Calculated properties

an O vacancy near the interface of HfO2 on GaAs(110), 4.2 Å into the amorphous HfO2 from interface 1, the upper (110) face of GaAs against HfO2, at a site bonded to 4 Hf by TASK (remark: one site in one model; one charge is only metastable; the defect moves or rebonds away from this site; not converged with the cell's size; a lower structure may be missing; the same calculation in HSE06 missed its lab check) -> E(+2/+1) − EV, with EV of GaAs 2.72 eV
a Ga dangling bond (backed by two As and one O) with Ge in place of the Ga near the interface of Al2O3 on Ga-terminated GaAs(001), 0.7 Å into the GaAs from interface 1, the upper cation-terminated (001) face of GaAs against Al2O3 by r2SCAN (remark: one site in one model; one charge is only metastable; the same calculation in HSE06 missed its lab check) -> E(+2/+1) − EV, with EV of GaAs -0.49 eV, E(+1/0) − EV, with EV of GaAs -0.16 eV
As vacancy in the interfacial region of pseudomorphic Al₀.₂₅Ga₀.₇₅As on GaAs(001), in GaAs, 6.4 Å from interface 1, bonded to 4 Ga atoms by r2SCAN (remark: one site in one model; a metastable level in HSE06; the defect moves or rebonds away from this site; not converged with the cell's size; the same calculation in HSE06 missed its lab check) -> E(-1/-2) − EV, with EV of GaAs 0.74 eV, E(-2/-3) − EV, with EV of GaAs 0.50 eV
interstitial H near the interface of pseudomorphic In0.5Ga0.5P on GaAs(001), 5.3 Å into the In0.5Ga0.5P from interface 1, bonded to 1 P at charge +1, bonded to 1 Ga at charge -1 by r2SCAN (remark: one site in one model; a metastable level in HSE06; its depth differs with its charge; the same calculation in HSE06 missed its lab check) -> E(0/-1) − EV, with EV of GaAs 0.34 eV